compound  symmetry  system  method  remark  ²⁹Si principal hyperfine coupling constant (smallest in magnitude) [MHz]  ²⁹Si hyperfine parameter A_2 (principal values ordered by magnitude) [MHz]  ²⁹Si A-tensor eigenvalue of greatest magnitude [MHz]
diamond cubic Si  Fd-3m  Sn on Si's site next to interstitial Fe, charge +1, spin 3/2, about C2v symmetry, nucleus: Si with 4 Si at 2.35 to 2.39 Å and 1 Fe at 2.79 Å, 2.79 Å from the atom with the most spin  HSE06  the isotropic part lacks core polarization  -1.96  -3.96  -4.63